Computed values

According to HSE06 on r2SCAN geometries, an O atom (bonded to 1 In, 1 Ga and 1 Zn; 2.85 Å from the defect) at an O vacancy (charge 0; the missing O was bonded to 1 In, 1 Ga and 2 Zn; nearest metals Ga at 1.5 Å, Zn at 1.7 Å, Zn at 2.1 Å, In at 2.4 Å and Zn at 3.4 Å) in amorphous In-Ga-Zn-O (In:Ga:Zn = 4:2:3) (remark: such values missed their lab check; a learned potential made the glass) has a ¹⁷O quadrupolar coupling constant C_Q of 6.09 MHz.
According to r2SCAN with semicore states, an O atom (bonded to 1 Ga and 2 Zn at 1.83 to 1.97 Å) in amorphous In-Ga-Zn oxide (In:Ga:Zn = 1:4:1) (defect-free, quenched sample 8) (remark: such values missed their lab check; a learned potential made the glass; the sign means little, as η is near 1) has a ¹⁷O quadrupolar coupling constant C_Q of 5.09 MHz.
According to r2SCAN with semicore states, an O atom (bonded to 2 Ga and 1 Zn at 1.88 to 1.94 Å) in a-GaZnO (Ga:Zn = 1:2) (undefected host, quenched structure no. 4) (remark: such values missed their lab check; a learned potential made the glass) has a ¹⁷O quadrupolar coupling constant C_Q of 5.36 MHz.
At the r2SCAN with semicore states level, an O atom (bonded to 2 In and 1 Zn at 1.94 to 2.13 Å) in a-InZnO (In:Zn = 1:1) (undefected host, quenched structure no. 7) (remark: such values missed their lab check; a learned potential made the glass; the sign means little, as η is near 1) shows a ¹⁷O quadrupolar coupling constant C_Q of 3.09 MHz.
According to r²SCAN, an O atom (bonded to 2 In and 2 Ga; 2.99 Å from the defect) at interstitial H (charge -1; as H on metal; nearest metals In at 1.8 Å, Zn at 2.5 Å, Ga at 2.9 Å, In at 3.1 Å and Ga at 3.1 Å) in InGaZnO₄ quenched into the amorphous state at 3 K ps⁻¹ (remark: such values missed their lab check; a learned potential made the glass; usually not the lowest form at this charge; includes a lasting rearrangement of the glass) has a ¹⁷O quadrupolar coupling constant C_Q of 3.41 MHz and an electric field gradient asymmetry parameter of 0.39.
According to LAK on r2SCAN geometries, an O atom (bonded to 2 In and 2 Zn at 1.96 to 2.27 Å) in amorphous In-Ga-Zn-O (In:Ga:Zn = 2:1:3) (undefected host, quenched structure no. 5) (remark: such values missed their lab check; a learned potential made the glass) has a ¹⁷O quadrupolar coupling constant C_Q of 3.12 MHz.
At the HSE06 on r2SCAN geometries level, an O atom (bonded to 4 In; 3.64 Å from the defect) at an O vacancy (charge 0; the missing O was bonded to 2 In, 1 Ga and 1 Zn; nearest metals Zn at 1.6 Å, Ga at 1.7 Å, In at 2.4 Å, In at 2.6 Å and In at 3.5 Å) in amorphous In-Ga-Zn-O (In:Ga:Zn = 2:3:1) (remark: such values missed their lab check; a learned potential made the glass; the sign means little, as η is near 1) shows a ¹⁷O quadrupolar coupling constant C_Q of 1.65 MHz.
According to r²SCAN, an O atom (bonded to 1 In and 3 Zn; 3.05 Å from the defect) at interstitial H (charge -1; as a hydroxyl; nearest metals Zn at 2.4 Å, Zn at 2.4 Å, Zn at 2.6 Å, Zn at 2.8 Å and In at 2.9 Å) in a-InZnO (In:Zn = 1:5) (remark: such values missed their lab check; a learned potential made the glass; it may ionize in a larger cell; metals trap two of the electrons, and in HSE06 such forms are almost never as stable as charge +1) has a ¹⁷O quadrupolar coupling constant C_Q of -3.47 MHz and an electric field gradient asymmetry parameter of 0.80.
According to r2SCAN with semicore states, an O atom (bonded to 2 In and 2 Ga at 1.90 to 2.31 Å) in amorphous In-Ga oxide (In:Ga = 1:1) (defect-free, quenched sample 7) (remark: such values missed their lab check; a learned potential made the glass) has a ¹⁷O quadrupolar coupling constant C_Q of 2.95 MHz.
According to r²SCAN, an O atom (bonded to 3 In and 1 Zn; 3.71 Å from the defect) at an O vacancy (charge +2; the missing O was bonded to 2 In, 1 Ga and 1 Zn; nearest metals In at 2.3 Å, In at 2.3 Å, Ga at 2.3 Å, Zn at 2.4 Å and Ga at 3.6 Å) in amorphous In-Ga-Zn-O (In:Ga:Zn = 3:2:1) (remark: such values missed their lab check; a learned potential made the glass; includes a lasting rearrangement of the glass) has a ¹⁷O quadrupolar coupling constant C_Q of 4.20 MHz and an electric field gradient asymmetry parameter of 0.27.
According to HSE06 on r2SCAN geometries, an O atom (bonded to 2 Ga and 1 Zn; 3.35 Å from the defect) at an O vacancy holding one H (charge +1; as H on metal; the missing O was bonded to 2 Ga and 2 Zn; nearest metals Ga at 1.8 Å, Ga at 2.1 Å, Zn at 2.4 Å, Zn at 2.4 Å and Zn at 3.5 Å) in a-GaZnO (Ga:Zn = 1:1) (remark: such values missed their lab check; a learned potential made the glass) has a ¹⁷O quadrupolar coupling constant C_Q of 2.33 MHz.
At the HSE06 on r2SCAN geometries level, an O atom (bonded to 1 In, 1 Ga and 1 Zn; 3.14 Å from the defect) at an O vacancy with one H 2.4 Å away (charge -1; as H on metal; the missing O was bonded to 2 In, 1 Ga and 1 Zn; the metals nearest to the vacant site are In at 1.7 Å, Ga at 1.9 Å, Zn at 2.3 Å, In at 2.6 Å and Zn at 3.4 Å) in amorphous In-Ga-Zn oxide (In:Ga:Zn = 1:3:6) (remark: such values missed their lab check; a learned potential made the glass; it may ionize in a larger cell; metals trap two of the electrons, and in HSE06 such forms are almost never as stable as charge +1) shows a ¹⁷O quadrupolar coupling constant C_Q of 6.35 MHz.